DFT results

At the DFT (r2SCAN) level, the Pt3Zn2(110) surface (P4/mmm) (7.9 Å film) shows a surface energy of 1.83 J/m². At the DFT (r2SCAN) level, a neutral Au vacancy (site 2 of 4) in AuAgIn (P3m1) (48-atom cell) shows a mean outward shift of the defect site's first shell of neighbours of -0.059 Å and a largest shift of a host atom of 0.144 Å. According to HSE12s, A15 Ta3Au has a density of states within about 0.4 eV of the Fermi level of 0.923 states/eV per atom. According to SevenNet-0 (machine-learned potential), TiTa2Ru5Al2 (P4/mmm) has a bulk modulus of 230 GPa. According to DFT (PBEsol), Ni_Ir (site 2 of 2) in V3MnIr4 (Cmmm) (1 in 16) has a density of states within about 0.4 eV of the Fermi level of 0.916 states/eV per atom, a spin polarisation near the Fermi level of -0.20 %, a net spin moment of the cell of 2.024 μB and a largest spin moment on one atom of 1.773 μB. At the DFT (r2SCAN) level, Ge_C (site 1 of 8) in W2MoSi5C8 (R3m) (4.17% Ge) (remark: doubtful: the cells may differ in a second way, such as a distortion that only some of them made, so their differences needn't come from the stated change) shows a density of states within about 0.4 eV of the Fermi level of 0.325 states/eV per atom. At the DFT (PBEsol) level, the KRhF6(11-20) surface (R-3) (7.5 Å film) shows a surface energy of 0.07 J/m². According to DFT (PBEsol), Pd_Ta (6-fold site) in Ta4AlC3 MAX phase (12.5% Pd) has a density of states within about 0.4 eV of the Fermi level of 0.281 states/eV per atom. According to MACE-MPA-0 (machine-learned potential), Ti3Fe4Ga (P4/mmm) has a bulk modulus of 169 GPa. According to hybrid DFT (HSE06), neutral V_Sb (site 2 of 2) in Cs4Sb2O5 (Cm) (44-atom cell, from the pure elements) (remark: doubtful: it includes the strain energy of another functional's geometry) has a formation energy of 6.96 eV. According to hybrid DFT (HSE06), the Ca2Pt2In(010) surface (C2/c) (5.6 Å film) has a work function of 3.30 eV. According to PET-OMAD-S (machine-learned potential), Cd_Ti in D019 Ti3In (P63/mmc) (1 in 18) has a substitution energy of 0.42 eV.